Simulation summary

According to DFT (PBEsol), WPt2 [Immm] (-2.25% uniaxial strain along [100]) (remark: doubtful) has a strain-induced change in total energy of 10.73 meV atom⁻¹.
According to PET-MAD-S 1.6 (machine-learned potential), Ba$_4$P$_2$O [Cmce] (under biaxial strain of +1% in the (001) plane) has a strain-induced change in total energy of 1.164 meV atom⁻¹ and an average in-plane stress (tensile positive) of 0.567 GPa.
According to DFT-LDA, Si$_2$CN$_4$ [Aea2] (+1.5% [001]/[100] shear strain) has a strain-induced change in total energy of 0.763 meV atom⁻¹ and a shear stress τ of 1.229 GPa.
At the DFT (PBEsol) level, GeSi2 [Imma] (-1% biaxial strain in the (001) plane) shows a strain-induced change in total energy of 2.092 meV atom⁻¹ and an average in-plane stress (tensile positive) of -1.625 GPa.